{"formula": "Mo6NbTi", "sg": "P4/mmm, #123", "xc": "DFT-r2SCAN", "computed band gap [eV]": 0.00}
{"formula": "PdPt5Zn6", "sg": "P2/m", "xc": "DFT-r2SCAN", "computed band gap [eV]": 0.00}
{"formula": "NaHfO5P", "sg": "C2/c, #15", "xc": "DFT-r2SCAN", "computed band gap [eV]": 5.18}
{"formula": "tetragonal molybdenum nickel boride", "xc": "DFT-r2SCAN", "computed band gap [eV]": 0.00, "experimental value": "Mo2NiB2 (Immm): band gap 0 eV (metallic, no gap)"}
{"formula": "AgPdAsO6", "sg": "P-31c", "xc": "DFT-r2SCAN", "computed band gap [eV]": 0.23}
{"formula": "CoNiTeO6", "sg": "P42nm, #102", "xc": "GW (G0W0@HSE06)", "computed band gap [eV]": 0.92}
{"formula": "C13H22O4", "sg": "P-1", "xc": "DFT-HSE06", "computed band gap [eV]": 6.86}
{"formula": "NaPuC2O6", "sg": "Pmc21, #26", "xc": "DFT-HSE06", "computed band gap [eV]": 3.33}
{"formula": "C6H17Cl2N3O5Pt", "sg": "P-1, #2", "xc": "DFT-HSE06", "computed band gap [eV]": 4.05}
{"formula": "teepleite (Na2BO4H4Cl)", "xc": "DFT-HSE06", "computed band gap [eV]": 6.70}
{"formula": "PuPa3O8", "sg": "Pm-3m, #221", "xc": "DFT-HSE06", "computed band gap [eV]": 0.25}
{"formula": "barium hexafluoroarsenate", "sg": "P1, #1", "xc": "DFT-HSE06", "computed band gap [eV]": 8.06}
{"formula": "Ga2Au4Ag3", "sg": "C2/m, #12", "xc": "DFT-r2SCAN", "computed band gap [eV]": 0.00}
{"formula": "MgCa2O3", "sg": "P-3m1, #164", "xc": "DFT-HSE06", "computed band gap [eV]": 5.73}
{"formula": "MnGa2O4", "sg": "Imma", "xc": "r2SCAN+U", "computed band gap [eV]": 0.40}
{"formula": "CdGdRbTe3", "sg": "Cmcm, #63", "xc": "DFT-HSE06", "computed band gap [eV]": 2.22}